Calculations on the surface reaction AlH(CH3)2(ads) → Al(CH3)2(ads) + H(ads) on Al/Ir-terminated IrAl(110) with 15.6 Ir adatoms per nm² (surface cell area 1.02 nm²) with r²SCAN+rVV10//rev-vdW-DF2 (remark: the same calculation in rev-vdW-DF2 missed its lab check on clean surfaces' barriers; the clean surface was searched harder than the layer; the clean surface's value is doubtful) yield an energy of the transition state less that on the clean surface, both relative to the gas of -0.37 eV.
Calculations on the etch step (*C)3Si• + ClF3(g) → (*C)3SiF + ClF2(g) (the dangling bond taking F from ClF3) on 4H-SiC(0001), with one H on each top Si atom (0.98 nm² cell) with HSE06-D3(BJ)//r²SCAN+rVV10 (remark: on the hexagonally stacked one of this polytype's two terraces) yield a calculated gap of the thin slab with its surface states (before the step) of 2.21 eV, a highest occupied level of the slab (before the step, relative to vacuum) of -5.63 eV and a lowest unoccupied level of the slab (before the step, relative to vacuum) of -3.42 eV.
Calculations on interstitial hydrogen in amorphous indium gallium oxide (In:Ga = 1:2) (180-atom model no. 1, EF = E_CBM, chemical potential from ½H2) with HISS (remark: a learned potential made the glass; the activation energy is too high, to judge by measurements) yield a lowest formation energy plus long-range migration barrier (charge +1) of 0.86 eV.
With optB86b-vdW on r²SCAN geometries, we obtain for vacancy-mediated migration of silicon in Al (aluminium) in #225 (on the Al sublattice, in a pair with one Al vacancy) (remark: not checked against measurements) a migration barrier (in all three dimensions) of 0.51 eV, a top of the highest hop in which the guest moves (above the lowest guest-vacancy pair) of 0.50 eV and a solute-vacancy binding energy (positive if they attract) of 0.07 eV.
Calculations on an O atom (bonded to 3 Ga at 1.89 to 1.91 Å) in amorphous GaZnO_x (Ga/Zn = 1/1) (undefected host, quenched structure no. 5) with DFT (r2SCAN) (remark: such values missed their lab check; a learned potential made the glass) yield a quadrupole coupling C_Q of ¹⁷O of 5.17 MHz and a field-gradient asymmetry η of 0.35.
Calculations on a C atom (bonded to 2 H and 2 C; one of 2 alike) of intact adsorbed BuSH on bare CoSi2(111), ending in a Si-Co-Si trilayer (coverage 0.91 per nm²) with PBEsol ΔSCF on r²SCAN+rVV10 geometries (remark: not checked against measurements; the hole is probably overscreened in this small cell) yield a core-level C 1s binding-energy shift (relative to C bonded to 2 H and 2 C in gaseous BuSH, the lower in binding energy of 2 such, after adding the adsorbate-free surface's work function) of -0.72 eV.
Calculations on In_Al near the a-Al2O3/a-In3GaZn2O8 interface (0.3 Å into the amorphous Al2O3 from interface 1, at a site bonded to 4 O, Fermi level at the VBM of amorphous In3GaZn2O8, against tetragonal In and fcc Al) with HISS (remark: one site in one model; a hybrid's energy for a metal is a doubtful reference; not checked against measurements) yield a formation energy (charge 0) of 4.72 eV.
Calculations on CH3CHOH* on PhEt-covered Mo(110) (1.7 PhEt nm⁻²) (1.75 nm² cell, PhEt: ethylbenzene) with rev-vdW-DF2 (remark: this method missed its lab check on clean surfaces; the search may have missed a lower arrangement of the layer) yield a formation energy (against CH4(g), H2O(g) and H2(g)) of 1.22 eV.
Calculations on Ga on Zn's site in MgZnO2 in Pmc21 (an ordered alloy) with r²SCAN with HSE06 band edges (remark: this method missed its lab check) yield a highest stable charge of 1 e and a lowest stable charge of 0.00 e.
With PBEsol on HSE06 geometries, we obtain for Ga on Al's site next to N on O's site in theta-Al2O3 in C2/m (charge 0, spin 1/2, on the Al site with 4 O at a mean 1.77 Å and the O site with 3 Al at a mean 1.79 Å, about C1 symmetry, nucleus: Al with 3 O at 1.75 to 1.79 Å and 1 N at 1.82 Å, 1.82 Å from the atom with the most spin) (remark: the isotropic part lacks core polarization) an isotropic ²⁷Al hyperfine coupling a of -30.1 MHz and an axial ²⁷Al hyperfine coupling b (A∥ = a + 2b) of -0.87 MHz.
With RPBE//r²SCAN+rVV10, we obtain for the reaction O-Cu(hfac)* + N2H4 → O-Cu(NHNH2)* + Hhfac (co-reactant's ligand exchange; following O-H* + Cu(hfac)2 → O-Cu(hfac)* + Hhfac; the grafted Cu is bonded to one O of the surface) on SiO2(101) surface (α-cristobalite) bearing 4.9 OH/nm² as single silanols (1.63 nm² surface cell) (remark: not checked against measurements) an adsorption energy before reaction (negative if bound) of -0.77 eV, a reaction energy (from the separated reactants to the separated products) of -0.44 eV, a reaction energy (from the separated reactants to the separated products, at the best site found) of -0.48 eV, a reaction energy (from the separated reactants to the adsorbed products, before desorption) of 0.41 eV and a desorption energy of the gaseous product of -0.85 eV.
With rev-vdW-DF2, we obtain for the band of the antisymmetric C-H stretch of CH3 bonded to N (the lower in wavenumber of 2 such; one mode per cell) at the reacting site after the step SiMe3(NMe2) → SiMe3* + NMe2* on bare InP(110) (1.5 nm² cell) (remark: the product may have lower forms) a harmonic wavenumber of 2847 cm-1.